Calculated properties

Calculations on Zr2Hf8C7N [P1] (pair in the close arrangement) with DFT-PBEsol yield a density of states N(E) averaged over approximately EF ± 0.4 eV of 0.298 states/eV per atom.